Calculated properties

crystal & system & theory & remark & result \\
\hline
bare Mo(110) & reaction Mo(PhEt)2 → C16H19Mo* + H* (by C-H scission; Mo(PhEt)2 = bis(ethylbenzene)molybdenum) at a full inhibitor layer of trimethoxy(propyl)silane (bound by Si(nPr)(OMe)3 → SiC5H13O2* + CH2O* + ½ H2; 2.0 per nm²), 1.54 nm² cell & r²SCAN+rVV10 & not checked against measurements & reaction energy to the adsorbed products, relative to the separated reactants -0.82 eV \\
CH3NH2* dissociation into CH3* and NH2* on Ru(10-11) & - & rev-vdW-DF2 & not checked against measurements & energy change of the surface reaction, each species adsorbed on its own -0.82 eV \\